Computed values

aminated monoclinic HfO2(001), with 3.8 bridging NH2 and 3.8 bridging OH per nm², bis(ethylcyclopentadienyl)ruthenium adsorbed, 1.06 nm² cell, gas at 10 Pa | transition-state theory on rev-vdW-DF2//r2SCAN+rVV10 (remark: not checked against measurements; crowded by its periodic images; the slab has a lower form) | log10 of the fractional coverage of physisorbed or chemisorbed intact molecules in equilibrium with the gas at 250 °C, not counting reactions -6.9